Crystal & Space group & System & Theory & Remark & Result \\
\hline
CuBa$_2$P$_2$ & No. 36 & applied [100]–[001] shear of +3% & PBEsol & - & average DOS within approximately ±0.2 eV of the Fermi level 0.617 states/eV per atom; elastic strain energy 1.367 meV atom⁻¹; tangential stress 0.507 GPa \\
ZrPbO$_3$ & No. 99 & - & rSCAN & - & calculated minimum direct energy gap 3.023 eV \\
Ni$_4$PdPt$_3$ & No. 25 & - & r2SCAN & - & volume per atom 13 Å3/atom \\
rorisite (CaFCl) & No. 129 & -2.4% (001) biaxial strain & HSE06 & without LO-TO splitting & highest optical phonon frequency at Γ 359 cm^-1 \\
Fe5Pt2PdNi2 & P4/mmm & +2.4% biaxial strain in the (100) plane, other dimensions held & PBEsol & - & average DOS within approximately ±0.2 eV of the Fermi level 0.743 states/eV per atom; spin polarization around the Fermi energy -52.21 %; maximum local spin moment 2.850 Bohr magnetons; half-trace of the in-plane stress tensor (compression negative) 10.82 GPa \\
GaAl5SbAs5 & Pmm2 & +3% shear strain between [100] and [010] & r2SCAN & - & hole eff. mass (directional harmonic avg.) 0.271 m_e; elastic strain energy 2.019 meV atom⁻¹; tangential stress 0.904 GPa \\
In$_2$Ag$_5$ & No. 66 & - & PBEsol & - & lowest zone-center optical phonon frequency (negative if imaginary) -29.61 cm^-1 \\
Nb$_2$Hf$_2$B$_3$ & No. 12 & +2% (001) biaxial strain & r2SCAN & - & longest B bond length in the first coordination shell 2.468 Å; ε$_⊥$ (normal to the (001) plane) -1.419 % \\